DFT results

A Zn atom (bonded to 4 O; to 5 O without the defect; 2.32 Å from the defect) at interstitial H (charge +1; as a hydroxyl; nearest metals Zn at 2.3 Å, Zn at 2.6 Å, Zn at 2.6 Å, In at 2.7 Å and In at 2.8 Å) in amorphous multicomponent oxide with In, Ga and Zn cations in a mole ratio of 1:1:2 was studied in r2SCAN meta-GGA (remark: not checked against measurements; a learned potential made the glass; without the cell's charged background, about 0.2 eV higher per unit of positive charge; with the core hole its sign may differ), where its initial-state Zn 1s core-level binding energy shift relative to the Zn average in the defect-free film equals 0.45 eV and its initial-state Zn 1s core-level binding energy shift relative to the same atom in the defect-free structure equals 0.12 eV.
Rh5Zr3 in #63 (r2SCAN-relaxed structure, b < c < a) was studied in r²SCAN with spin–orbit coupling, where its mean Fermi velocity vF equals 3.83 ×10⁵ m/s.